Computed values

With DFT (r2SCAN), we obtain for antiperovskite Mn3InN (Pm-3m, no. 221) (substrate: KTaO3(001)) a strain ε at the optimal simple lattice match with KTaO3(001) of 2.5 %, a lattice mismatch strain on KTaO3(001) (best symmetry-preserving match) of 2.5 % and a lattice mismatch strain with KTaO3(001) for the best simple match that retains symmetry of 2.5 %.